Computed values

Crystal; Symmetry; System; Functional; Remark; Result
TbTlSe2; R-3m; -; hybrid DFT (HSE06); -; maximum local spin moment 6.006 μ_B
La₄Cs₄Se₃STe₄; R3m; -; DFT (PBEsol); -; "elastic constant C33 52.17 GPa; elastic constant C44 18.26 GPa; largest normal-mode wavenumber at the simulation cell's Brillouin-zone center 183.7 cm⁻¹; formation energy referenced to the R3m phases of LaCsSeTe and LaCsSTe 1.002 meV per atom; νH 0.270; longitudinal wave speed cL in a polycrystal 3.206 km/s"
Ta₅WMo₄(110) surface; P4/mmm; t_film = 9.0 Å; DFT-LDA; -; work function 4.53 eV
Mn₂ZrWO₈; Cmmm; -; HSEsol; not the ground state; maximum local spin moment 3.522 μ_B